First-principles data

- bare NiSi(010), in the setting Pnma, whose b is the shortest axis, Cl atom (in Cl3Nb; bonded to Nb, and to Si of the surface; Cl-Nb 2.91 Å, Cl-surface Si 2.13 Å) of reacted NbCl5 (split into Cl3Nb (on Ni and Si), Cl (on Si) and Cl (on Ni and Si)), coverage 0.89 per nm²: RPBE ΔSCF on r²SCAN+rVV10 geometries (remark: its lab check passed, but had no case like this; the thin slab distorts; the surface is metastable, as it has a lower form; other products may be lower) Cl 2p3/2 BE (vs. E_F, one-point calibration to experiment) 198.58 eV
- Pt(111) (clean surface), Cl atom (bonded to Si, and to Pt of the surface) of intact adsorbed SiMe3Cl, coverage 0.94 per nm²: r²SCAN ΔSCF on r²SCAN+rVV10 geometries (remark: its lab check passed, but had no case like this; at best metastable, as a reacted form is lower) Cl 2p3/2 BE (vs. E_F, one-point calibration to experiment) 198.89 eV
- amorphous HfO2 with 6.7 F per nm², Cl atom (bonded to Ti, and to 2 Hf of the surface) of intact adsorbed TiCl4, coverage 0.84 per nm²: HSE06 ΔSCF on r²SCAN+rVV10 geometries (remark: its lab check passed, but had no case like this; one small patch, and a learned potential made the glass; the surface is metastable, as it has a lower form; a bond of the surface opens) Cl 2p3/2 binding energy (referenced to the vacuum level of the adsorbate-free surface, calibrated to one measured line) 204.72 eV
- pristine (101) facet of anatase TiO₂, Cl atom (bonded to Si, and to Ti of the surface; one of 2 alike) of intact adsorbed SiH2Cl2, coverage 0.86 per nm²: HSE06 ΔSCF on r²SCAN+rVV10 geometries (remark: its lab check passed, but had no case like this; at best metastable, as a reacted form is lower) Cl 2p3/2 binding energy (referenced to the vacuum level of the adsorbate-free surface, calibrated to one measured line) 206.05 eV